First-principles data

## LiMg2InTe4 in I-4
r2SCAN+rVV10 results
computed bandgap energy: 2.05 eV

## KTaF6 in P312
r2SCAN0 results
computed bandgap energy: 10.19 eV

## BaCrCl4 in I4/mcm
r2SCAN+U results
computed bandgap energy: 2.50 eV

## NaLiHgO2 in P4/nmm
HSE results
computed bandgap energy: 3.56 eV